Simulation summary

GW (G0W0@PBEsol) gives TiCo (Pm-3m) (-3.6% uniaxial strain along [111]) a calculated band gap of 0.00 eV. Experiment gives unstrained TiCo (Pm-3m) a band gap of 0 eV (a metal, no gap).